{"formula": "Ga-Zn-O in the amorphous phase (Ga:Zn at. ratio 1:2)", "case": "Ga atom (with a share of the trapped electrons; neighbours O at 1.89, 1.96 and 1.97 Å; nearest metal Zn at 2.41 Å; 5.71 Å from the defect) at interstitial H (charge -1; as a hydroxyl; nearest metals Zn at 2.2 Å, Zn at 2.4 Å, Zn at 2.4 Å, Zn at 2.5 Å and Zn at 2.6 Å)", "xc": "r²SCAN", "remark": "a learned potential made the glass; metals trap two of the electrons, and in HSE06 such forms are almost never as stable as charge +1; includes a lasting rearrangement of the glass", "change in atomic-sphere s occupancy Δn_s (same atom, with the defect minus without)": 0.14}
{"formula": "wurtzite GaN co-doped with Zn (16.7% of cation sites) and Hf (16.7% of cation sites)", "case": "(0001) film with ε_xx = ε_yy = 0% in the film plane, one Ga32Zn8Hf8N48 SQS supercell, all dipoles reversed together via the layered hexagonal structure", "xc": "r2SCAN+rVV10", "remark": "not checked against measurements", "switching barrier E_b [meV per formula unit]": 373.6, "energy offset of the reversed-polarization state from the starting state, without dopant migration [meV per formula unit]": -3.9, "P_sp (half the switching charge along c) [μC/cm²]": 123.2}
{"formula": "Si–N bond cleavage by aqueous H2PO4⁻ in the silicon nitride cluster model Si(NH2)2F-N(SiH3)2", "case": "3 extra explicit H2O, [etchant] = 1 M, associative pathway", "xc": "ωB97M-V/SMD//B3LYP-D4", "remark": "this method missed its lab check", "relative electronic energy of the pre-reactive complex (separated reactants set to zero) [kJ/mol]": -39.5, "electronic energy of the first transition structure (Si–O formation accompanied by H transfer) measured from the reactants at infinite separation [kJ/mol]": -39.7, "electronic energy ΔE of the first intermediate (an adduct) with the separated reactants as zero [kJ/mol]": -96.9, "electronic energy change from the isolated reactants to transition state 2 (hydrogen transfer) [kJ/mol]": -69.3, "E_elec rel. to isolated reactants (2nd intermediate, adduct) [kJ/mol]": -97.9, "E_rel(TS3) vs. separated reactants, Si-O forming, one H transferred [kJ/mol]": -85.7}
{"formula": "(0001) surface of AlN with three fluorine atoms for every four outermost aluminum atoms", "case": "surface F atom (bonded to Al; 0.1 Å below the adsorbate-free surface's top heavy atom; one of 5 alike) beside intact adsorbed HNMe2, θ = 1.00 nm⁻²", "xc": "PBEsol ΔSCF on r2SCAN+rVV10 geometries", "remark": "its lab check passed, but had no case like this; the slab has an unscreened polarization field; the slab's own field lowers the top's lines by roughly 0.55 eV against the substrate's; a bond of the surface opens", "E_B(F 1s) (adsorbate-free surface E_vac = 0, calibrated to one experimental line) [eV]": 690.48}
{"formula": "hydroxylated bixbyite In2O3(111), with 3.4 bridging OH per nm²", "case": "reaction O-H* + SnMe(NMe2)3 → O-SnMe(NMe2)2* + HNMe2 (first ligand exchange), 1.78 nm² cell", "xc": "r2SCAN+rVV10", "remark": "this method missed its lab check on barriers; a barrierless path may exist; the saddle may be that of another motion", "ΔE‡ (from an intermediate) [eV]": 0.12, "ΔE‡ measured from the infinitely separated reactants [eV]": -1.66, "ΔE‡_rev (adsorbed products) [eV]": 0.47}
{"formula": "parallel-plate capacitor of wurtzite-type Al0.86B0.14N(0001) with both Al(111) plates grounded", "case": "8-cation-layer monodomain film, zigzag-chain ordering of the minority cation, abrupt interfaces, face-centered cubic aluminum strained to match", "xc": "TASK on r2SCAN+rVV10 geometries", "remark": "the same calculation in HSE06 missed its lab check; the electrode is strained by up to 5.2%; an electrode reconstructed", "n-type Schottky barrier with polarisation pointing away from the interface [eV]": 3.39, "n-type SBH (polarization into the interface) [eV]": 3.46, "Schottky barrier for holes Φ_Bp (P away from the contact) [eV]": 2.78, "hole injection barrier at the electrode to which the polarization points [eV]": 2.70}
{"formula": "amorphous In-Ga-Zn oxide (In:Ga:Zn = 1:1:2)", "case": "O atom (neighbours Ga at 1.83 Å (which has 4 O), Ga at 1.85 Å (4 O), Zn at 2.14 Å (4 O); 3.19 Å from the defect) at an O vacancy (charge 0; the missing O was bonded to 1 In and 2 Zn; nearest metals Zn at 1.9 Å, Zn at 2.0 Å, Ga at 2.7 Å, In at 2.7 Å and Zn at 3.5 Å)", "xc": "HSE06 on r2SCAN geometries", "remark": "such values missed their lab check; a learned potential made the glass", "¹⁷O NMR quadrupolar coupling parameter C_Q [MHz]": 5.62, "η (EFG)": 0.48}
{"formula": "amorphous multicomponent oxide with In, Ga and Zn cations in a mole ratio of 4:1:1", "case": "In atom (with a share of the trapped electrons; neighbours O at 2.09, 2.13 and 2.16 Å; nearest metal In at 2.85 Å; 2.69 Å from the defect) at interstitial H (charge -1; as a hydroxyl; nearest metals Ga at 2.4 Å, In at 2.7 Å, In at 2.7 Å, In at 2.9 Å and In at 3.1 Å)", "xc": "HSE06 ΔSCF on r2SCAN geometries", "remark": "not checked against measurements; a learned potential made the glass; metals trap two of the electrons, and in HSE06 such forms are almost never as stable as charge +1; includes a lasting rearrangement of the glass; without the cell's charged background, about 0.2 eV higher per unit of positive charge", "In 3d core-level binding energy shift relative to the In average in the defect-free film [eV]": 0.64}
{"formula": "titanium silicon carbide", "sg": "P6_3/mmc", "case": "cadmium substitutional on carbon (Cd_C)", "xc": "r²SCAN", "remark": "not checked against measurements", "solution energy of Cd relative to bulk Cd and diamond [eV]": 7.53}
{"formula": "CH2 adsorbed on the CH3-precovered Si-terminated NbSi2(10-12) surface (7.8 CH3/nm²)", "case": "A = 1.53 nm²", "xc": "rev-vdW-DF2", "remark": "the surface itself rearranges; an adsorbed state may be short-lived; may include a further rebuilding of the surface", "net charge of the adsorbed species by Bader analysis [e]": -1.41, "adsorbate-induced work function change [eV]": -0.06, "highest adsorbate normal-mode frequency (harmonic approximation) [cm^-1]": 2945}
{"formula": "cubic scandia", "case": "fluorine substitutional on oxygen complexed with an interstitial hydrogen atom (F_O–H_i), charge -1, C1 symmetry, local vibrational mode: the 3rd highest of 3", "xc": "HSE06 at r2SCAN's lattice", "harmonic mode frequency ω (80-site supercell, Brillouin zone sampled at one point) [cm^-1]": 930}
{"formula": "amorphous In-Ga-Zn oxide (In:Ga:Zn = 2:3:1)", "case": "O atom (bonded to 1 In and 2 Ga; 2.69 Å from the defect) at interstitial H (charge -1; as H on metal; nearest metals Ga at 1.6 Å, In at 1.9 Å, Ga at 2.9 Å, In at 3.3 Å and Ga at 3.4 Å)", "xc": "r²SCAN", "remark": "such values missed their lab check; a learned potential made the glass; usually not the lowest form at this charge; includes a lasting rearrangement of the glass", "¹⁷O NMR quadrupolar coupling parameter C_Q [MHz]": 5.49, "η (EFG)": 0.41}
{"formula": "surface-fluorinated monoclinic HfO2(001) bearing 7.6 bridging fluorine atoms per square nanometer", "case": "surface Hf atom (bonded to 4 O, 2 F and H; 1.1 Å below the adsorbate-free surface's top heavy atom) beside intact adsorbed Si2H6, θ = 0.95 nm⁻²", "xc": "r2SCAN ΔSCF on r2SCAN+rVV10 geometries", "remark": "its lab check passed, but had no case like this; one of several forms of this termination; the surface is metastable, as it has a lower form; its calibration, in a metal, may not carry over; less sure for a transition metal in a compound", "E_B(Hf 4f7/2) (adsorbate-free surface E_vac = 0, calibrated to one experimental line) [eV]": 22.66}
{"formula": "gallium nitride", "case": "iron substitutional on gallium complexed with an interstitial beryllium atom (Fe_Ga–Be_i), charge +2, Cs symmetry, local vibrational mode: the highest of 5", "xc": "r²SCAN", "fractional contribution of the defect's beryllium atom to the kinetic energy of the mode": 0.67, "mode kinetic energy fraction on N at 1.66 Å from the defect's Be": 0.17, "mode kinetic energy fraction on N at 1.68 Å from the defect Be atom (higher value of 2 such neighbors)": 0.04, "fractional contribution to the mode's kinetic energy from the smaller contributor of 2 nitrogen atoms 1.68 Å from the defect's beryllium": 0.02, "angle between the c axis and the displacement of the defect Be atom [deg]": 90}
{"formula": "gaseous Cu(P(CH3)3)Cp", "case": "p = 10 Pa, p(N2) = 100 Pa", "xc": "unimolecular rate theory on ωB97M-V//PBE0-D3(BJ)", "remark": "this method missed its lab check on main-group rates; unsure, as CCSD(T) disagrees", "upper-limit log10 k_tot (k_tot in s⁻¹), single-step unimolecular dissociation, all channels, 100 °C": -11.3, "upper-limit log10 k_tot (k_tot in s⁻¹), single-step unimolecular dissociation, all channels, 200 °C": -5.2, "upper-limit log10 k_tot (k_tot in s⁻¹), single-step unimolecular dissociation, all channels, 300 °C": -1.2, "upper-limit log10 k_tot (k_tot in s⁻¹), single-step unimolecular dissociation, all channels, 400 °C": 1.6, "minimum possible temperature for the overall single-step unimolecular decomposition rate to reach 0.01 s⁻¹ [°C]": 275}
{"formula": "m-zirconium dioxide", "case": "interstitial carbon atom (C_i), μ_tot(q = -1) = 1 μB, μ_tot(q = -2) = 0 μB, q = -1 in a metastable atomic configuration", "xc": "HISS", "remark": "one charge is never the lowest (negative U); such values missed their lab check", "PL band width W(0 K) for electron capture by the -1 state [eV]": 0.55}